DFT results

crystal; space group; case; method; remark; result
Y-Pt compound YPt2; Fd-3m; r2SCAN structure; r²SCAN + Boltzmann transport with a constant mean free path; "this method missed its lab check; the bands' parts of the mean Hall coefficient nearly cancel, so unequal scattering could change even its sign"; normal Hall coefficient at 295 K (low field, negative for n-type conduction) 2.57 ×10⁻¹⁰ m³/C
Lu-Ir-Sn compound LuIrSn; P-62m; r2SCAN structure; PBEsol + Boltzmann transport with a constant relaxation time; "the same calculation in r2SCAN missed its lab check on Hall coefficients for a constant mean free path; a component's sign depends on the scattering that is assumed; so anisotropic that a polycrystal's value can lie far from the mean"; "normal Hall coefficient at 295 K (low field along a, negative for n-type conduction) 0.787 ×10⁻¹⁰ m³/C; low-field ordinary Hall coeff. (295 K, B ∥ c, n-type negative) 16.5 ×10⁻¹⁰ m³/C; direction-averaged ordinary low-field Hall coefficient R_H at 295 K (negative for electrons) 6.01 ×10⁻¹⁰ m³/C"
Rb2Au3; Immm; r2SCAN structure, axes a < b < c; r²SCAN + spin-orbit coupling + Boltzmann transport with a constant mean free path; "the same calculation in r2SCAN missed its lab check; so anisotropic that a polycrystal's value can lie far from the mean"; "normal Hall coefficient at 295 K (low field along a, negative for n-type conduction) -6.37 ×10⁻¹⁰ m³/C; ordinary Hall effect (OHE) coefficient in a weak b-axis magnetic field at 295 K (negative for electrons) -5.92 ×10⁻¹⁰ m³/C; low-field ordinary Hall coeff. (295 K, B ∥ c, n-type negative) 1.57 ×10⁻¹⁰ m³/C; direction-averaged ordinary low-field Hall coefficient R_H at 295 K (negative for electrons) -3.58 ×10⁻¹⁰ m³/C"
lutetium osmium boride LuOs3B2; P6/mmm; r2SCAN structure; PBEsol + Boltzmann transport with a constant mean free path; "the same calculation in r2SCAN missed its lab check; the mean Hall coefficient's sign depends on the scattering that is assumed"; "normal Hall coefficient at 295 K (low field along a, negative for n-type conduction) 0.276 ×10⁻¹⁰ m³/C; low-field ordinary Hall coeff. (295 K, B ∥ c, n-type negative) 0.435 ×10⁻¹⁰ m³/C; direction-averaged ordinary low-field Hall coefficient R_H at 295 K (negative for electrons) 0.329 ×10⁻¹⁰ m³/C"